DFT results

HSE06 on r²SCAN geometries run on non-crystalline InGaZnO4 formed by cooling at 270 kelvin per picosecond, In atom (bonded to 5 O at 2.09 to 2.17 Å), defect-free, melt-quenched sample 5 (remark: such values missed their lab check, which had only other elements; a learned potential made the glass) finished: ¹¹⁵In NMR quadrupolar coupling parameter C_Q = 250 MHz